Simulation summary

Formula & System & Theory & Length of the new H-S bond in the product [Å] \\
\hline
clean Cu(111) & reaction C2H5S* → C2H4 + SH* at a full inhibitor layer of diethyl disulfide (bound by Et2S2 → 2 C2H5S*; 2.7 per nm²), supercell area of 1.48 nm² & r2SCAN+rVV10 & 1.37 \\